Simulation summary

With r²SCAN+rVV10, we obtain for La5RhGa2 intermetallic (space group Pbam) a bulk modulus of 49 GPa. With r²SCAN+rVV10, we obtain for Sn4SbSe7 (space group P-3m1) a bulk modulus of 38 GPa. Calculations on Nb2Zn3Al intermetallic (space group R-3m) with r²SCAN yield a bulk modulus of 156 GPa. With r²SCAN, we obtain for CaZrSi2O7 (space group C2) a bulk modulus of 147 GPa. Calculations on LiMnAsO4 (space group Pnma) with r²SCAN+U yield a bulk modulus of 83 GPa. Calculations on Ti2ZnIn intermetallic (space group P4/mmm) with PBEsol yield a bulk modulus of 116 GPa. With r²SCAN, we obtain for the barium aluminum phosphide Ba3Al2P4 (space group Pnma) a bulk modulus of 45 GPa. With r²SCAN, we obtain for the yttrium zirconium nitride Y3ZrN4 (space group R-3m) a bulk modulus of 192 GPa.